BEEF-vdW against the same mixture relaxed again run on Nb4B (Pmmn, #59), compare: mixture finished: formation energy from competing phases (BEEF-vdW) = 19 meV per atom
BEEF-vdW against the same mixture relaxed again run on PdTa2O7 (C2/c, #15), compare: mixture finished: formation energy from competing phases (BEEF-vdW) = 30 meV per atom
BEEF-vdW against the same mixture relaxed again run on Sn3O5 (P21/c), compare: mixture (remark: relaxed again to a volume 9% larger than its try's) finished: formation energy from competing phases (BEEF-vdW) = -29 meV per atom
BEEF-vdW against the same mixture relaxed again run on LaW2N3 (P4/mmm, #123), compare: mixture finished: formation energy from competing phases (BEEF-vdW) = 13 meV per atom
BEEF-vdW against the same mixture relaxed again run on YW4B (Pmmn, #59), compare: mixture finished: formation energy from competing phases (BEEF-vdW) = 36 meV per atom